First-principles data

Tin-site arsenic (As_Sn) (site 3 of 4) in La2 Mg1 Sn9 (space group P4/mmm) (1 in every 18 substituted) was studied in DFT-r2SCAN, where its average DOS within approximately ±0.4 eV of the Fermi level equals 0.489 states/eV per atom. Within r2SCAN+D3(BJ), sulfur-site bromine (Br_S) (next to 3 Sn) in Hf1 S2 Se2 Sn1 (space group C2/m) (1 in every 8 substituted) is found to have a cell length a of 25.42 Å, a b of 3.746 Å, a c of 6.460 Å, a ⟨d⟩ from the doped site to its 3 NNs of 2.874 Å and a relative change in volume per atom of 1.868 %. A nanosheet of plutonium tribromide (PuBr3) (space group Cmcm) (2-layer-thick film) was studied in LDA+U, where its electron affinity χ equals 4.9 eV. Sr2AsAt (space group R-3m) was studied in PET-MAD-S 1.6 (machine-learned potential), where its compression modulus equals 25 GPa.